First-principles data

## Y4AsPSe2 (P2/m, #10), Te replacing P (TeP), on 1 of 4 sublattice sites
r²SCAN+SOC results
density of electronic states g(E) within roughly 0.4 eV on either side of the Fermi level: 0.329 states/eV per atom

## Ti3Ni4Si4 (C2/m), Mn substituting for Ti (6-fold site), 1 in 9
hybrid DFT (HSE06) results
remark: doubtful: it includes the strain energy of another functional's geometry
substitutional energy: 1.62 eV

## V3Ba2O9 (P2_1, #4)
SOGGA11-X results
calculated largest E_g near the Fermi energy: 5.775 eV
calculated HOMO-LUMO gap: 5.775 eV
largest on-site spin moment: 1.014 μ_B

## Fe3Al2Ge (P63/mmc), (10-10) surface, 12.6 Å film
HSEsol results
net magnetization: 1.21 μ_B/atom

## Pb6SnSe4Te3 (Cm), Sb substituting for Pb (site 3 of 6), 1 in 18
DFT-PBEsol results
lattice parameter a: 7.618 Å
unit cell dimension b: 4.382 Å
lattice constant c: 25.33 Å
mean dopant-site bond length (CN = 6): 2.998 Å
per-atom volume change ΔV/V_0: -0.382 %

## Cd2Zn3SSe4 (C2)
Stillinger-Weber (force field) results
bulk modulus B_0: 65 GPa

## BaMgAl2Si (Imm2), (010) surface, 9.2 Å film
DFT-PBEsol results
E_surf: 0.94 J m-2

## Ag3Au3Mg2 (Immm, #71), Hg replacing Au (HgAu) (14-fold site), on 1 of 12 sublattice sites
DFT (LDA) results
remark: doubtful: it includes the strain energy of another functional's geometry
substitutional energy: 0.34 eV

## Ti3Pt (Pm-3n), Be substituting for Pt, 1 in 8
SOGGA results
density of electronic states g(E) within roughly 0.4 eV on either side of the Fermi level: 1.180 states/eV per atom

## HfZr2S3Se3 (R3), sheet, 2 layers
HISS+SOC results
remark: doubtful
EA: 5.06 eV

## WAl12 (Im-3), Pb substituting for Al, 1 in 24
TM results
density of electronic states g(E) within roughly 0.4 eV on either side of the Fermi level: 0.320 states/eV per atom

## WCs2OBrCl4 (I4mm, #107)
DFT-PBEsol results
remark: doubtful: the average over energy may be far from the value at the Fermi level itself, and can even change the other way
density of electronic states g(E) within roughly 0.4 eV on either side of the Fermi level: 0.292 states/eV per atom